Calculated properties

## Pt3Au6ZnHg2 (Cmm2), -2% biaxial strain in the (100) plane
HSEsol results
remark: doubtful
energy difference ΔE with respect to the unstrained lattice: 5.626 meV atom⁻¹